Simulation summary

Task: estimate the r2SCAN+U result for Gd2Mg2W3O14 (C2) (remark: the magnetic order is undecided).
Answer: maximum local moment m_max 6.83 μ_B, spontaneous magnetization 0.63 T and min(E_non-FM) − EFM 0.0 meV per magnetic atom

Q: What does DFT-r2SCAN give for SrNiPd4As3 (Cmcm)?
A: The net spin moment is 0.00 Bohr magnetons per atom.